First-principles data

Sc8RhZn2 (C2/m, #12) / r2SCAN / net spin moment: 0.1 Bohr magnetons per atom